Formula & Space group & System & Theory & Remark & Result \\
\hline
AlN & P63mc, #186 & ordered alloy formed by replacing 1 out of every 6 Al atoms with Sc, wurtzite-type, uncharged Al5ScN6 cell in space group P31m, [0001] tensile loading with all other stresses relaxed to zero & PBEsol & not checked against measurements; earlier instabilities weren't tested & ideal tensile strength (first peak of the true stress) 35.6 GPa; engineering tensile strain at the peak stress 17.5 %; change in the ideal tensile strength from the pure host's -13.4 % \\
GaAs & F-43m & ordered alloy with Be on 1 of 8 Ga sites, neutral Ga7BeAs8 cell of symmetry F-43m, in tension along [111], other stresses relaxed & r2SCAN & not checked against measurements; earlier instabilities weren't tested & ideal tensile strength (first peak of the true stress) 12.6 GPa; engineering tensile strain at the peak stress 13.7 %; change in the ideal tensile strength from the pure host's -4.1 % \\
Mo & Im-3m, #229 & stretched along [211], otherwise unconstrained & r2SCAN & this method missed its lab check & ideal tensile strength (first peak of the true stress) 28.2 GPa; ratio of the ideal strength to the Young's modulus 0.096 \\
Si & Fd-3m, #227 & ordered alloy formed by replacing 1 out of every 16 Si atoms with Sb, neutral Si15Sb supercell, space group F-43m, uniaxial tension along [111], all other stress components relaxed & r2SCAN & not checked against measurements; earlier instabilities weren't tested & ideal tensile strength (first peak of the true stress) 16.6 GPa; engineering tensile strain at the peak stress 16.2 %; change in the ideal tensile strength from the pure host's -22.5 % \\